With HSE06, we obtain for a (110)-oriented surface of cubic silver tin antimonide (AgSnSb) (F4̄3m) (film 11.9 angstroms in thickness) (remark: doubtful: it includes the strain energy of another functional's geometry) a surface energy γ of 0.44 J/m2.
Calculations on a (101̄0)-oriented surface of hexagonal Ca₂Cu₃Zn intermetallic (P6₃/mmc) (film 9.2 angstroms in thickness) with r²SCAN+rVV10 yield a surface energy γ of 0.87 J/m2.
With HSE06, we obtain for the (010) surface of SrSiO3 (Pna21) (16.9 Å film) a surface energy γ of 0.60 J/m2.
With r²SCAN+rVV10, we obtain for the (11-20) surface of RbLiRhF6 (P312) (7.9 Å film) a surface energy γ of 0.89 J/m2.
Calculations on the tetragonal CaCs₂Cl₂I₂(100) surface (I4/mmm) (film 5.4 angstroms in thickness) with PET-OMat-S (machine-learned potential) yield a surface energy γ of 0.14 J/m2.
Calculations on a (112̄0)-oriented surface of rhombohedral CaPdCuGa intermetallic (R3m) (film 12.8 angstroms in thickness) with r2SCAN yield a surface energy γ of 1.15 J/m2.
Calculations on a (112̄0)-oriented surface of trigonal hafnium niobium vanadium nitride (HfNb₂VN₄) (P3m1) (film 7.4 angstroms in thickness) with PET-OMat-S (machine-learned potential) yield a surface energy γ of 2.03 J/m2.
With r2SCAN, we obtain for the orthorhombic Ag₂K₂GeS₄(001) surface (Fddd) (film 5.2 angstroms in thickness) a surface energy γ of 0.24 J/m2.
With PET-OMat-S (machine-learned potential), we obtain for a (112̄0)-oriented surface of rhombohedral tantalum ruthenium cobalt silicide (Ta₂RuCoSi₂) (R3̄m) (film 3.9 angstroms in thickness) a surface energy γ of 1.86 J/m2.
Calculations on a (110)-oriented surface of cubic DyAu₂In intermetallic (Fm3̄m) (film 9.8 angstroms in thickness) with SevenNet-l3i5 (machine-learned potential) yield a surface energy γ of 0.65 J/m2.
Calculations on a (010)-oriented surface of orthorhombic zirconium titanium nitride (Zr₂TiN) (Immm) (film 8.1 angstroms in thickness) with vdW-DF3-opt2 (remark: doubtful: it includes the strain energy of another functional's geometry) yield a surface energy γ of 2.05 J/m2.
Calculations on a (001)-oriented surface of cubic platinum bismuth antimonide (PtBiSb) (P2₁3) (film 13.2 angstroms in thickness) with GAM (remark: doubtful: it includes the strain energy of another functional's geometry) yield a surface energy γ of 0.32 J/m2.
Calculations on a (110)-oriented surface of tetragonal HfZrAuAg intermetallic (P4mm) (film 4.9 angstroms in thickness) with PET-OMAD-S (machine-learned potential) yield a surface energy γ of 1.53 J/m2.
With SevenNet-l3i5+D3(BJ) (machine-learned potential), we obtain for the orthorhombic Ba₂HgAsBi(110) surface (Cmc2₁) (film 9.2 angstroms in thickness) a surface energy γ of 0.55 J/m2.
Calculations on a (112̄0)-oriented surface of rhombohedral potassium bismuth selenide (KBiSe₂) (R3m) (film 6.3 angstroms in thickness) with PBEsol yield a surface energy γ of 0.49 J/m2.
Calculations on a (100)-oriented surface of triclinic tin mercury sulfide (SnHgS₂) (P1̄) (film 11.2 angstroms in thickness) with r2SCAN yield a surface energy γ of 0.24 J/m2.
Calculations on the (100) surface of SrMg2SnSi (I4mm) (4.6 Å film) with r²SCAN+D3(BJ)-ATM+SOC yield a surface energy γ of 0.93 J/m2.
With r2SCAN, we obtain for the monoclinic GaInCu₂Se₂Te₂(100) surface (C2) (film 11.8 angstroms in thickness) a surface energy γ of 0.62 J/m2.
With r2SCAN, we obtain for the (11-20) surface of NbInS2 (P-6m2) (9.8 Å film) a surface energy γ of 1.07 J/m2.
With MACE-MPA-0 (machine-learned potential), we obtain for a (100)-oriented surface of orthorhombic zinc tantalum nitride (Zn₂TaN₃) (Cmc2₁) (film 4.9 angstroms in thickness) a surface energy γ of 0.98 J/m2.
Calculations on a (110)-oriented surface of tetragonal Sc₂IrAl intermetallic (P4/mmm) (film 9.3 angstroms in thickness) with r2SCAN yield a surface energy γ of 1.51 J/m2.
Calculations on the orthorhombic ordered W₀.₅Mo₀.₅Ge₂(010) surface (Cmmm) (film 12.3 angstroms in thickness) with HSE06 (remark: doubtful: it includes the strain energy of another functional's geometry) yield a surface energy γ of 1.84 J/m2.
Calculations on the orthorhombic nickel monogermanide(010) surface (Pnma) (film 5.1 angstroms in thickness) with r2SCAN yield a surface energy γ of 1.55 J/m2.
With r2SCAN, we obtain for a (110)-oriented surface of tetragonal Zr₄MnRh₃ intermetallic (P4/mmm) (film 9.1 angstroms in thickness) a surface energy γ of 1.75 J/m2.